Simulation summary

Crystal & Space group & Functional & Modulus of rigidity [GPa] & Young's modulus E [GPa] \\
\hline
Mo3C2 (molybdenum carbide) & Fddd & r²SCAN & 159.3 & 400 \\